Within r²SCAN's harmonic phonons, Li2SrSe2 [P-3m1] is found to have a band-gap ZPR (fixed lattice, r2SCAN phonons) of -170 meV and a band gap renormalization at 300 K (fixed lattice, r2SCAN phonons) of -267 meV.
defect chalcopyrite ZnGa2Se4 [I-4] was studied in r²SCAN's harmonic phonons, where its band-gap ZPR (fixed lattice, r2SCAN phonons) equals -75 meV and its band gap renormalization at 300 K (fixed lattice, r2SCAN phonons) equals -195 meV.